- a free-standing (101) film of 6 cation layers cut from tetragonal (P42/nmc) Hf0.5Zr0.5O2, indexed on a 3.6 × 3.6 × 5.2 Å cell, Hf and Zr in alternate planes, 1×2 cell, bare: r²SCAN+rVV10 (remark: not checked against measurements; it may have no barrier to the lower form; only metastable) E_surf (mean of both faces) 1.49 J m⁻², E_rel (reference: bulk monoclinic P21/c) 443.9 meV per cation, relative energy (vs. this slab's lowest-energy structure found) 3 meV per cation, vacuum-level difference ΔE_vac between the two sides (absolute value) 0.04 eV